{"compound": "tetragonal GeP", "system": "v(Ge) (q = 0) defect, 32-atom cell", "method": "optB88-vdW", "density of electronic states g(E) within roughly 0.4 eV on either side of the Fermi level [states/eV per atom]": 0.268}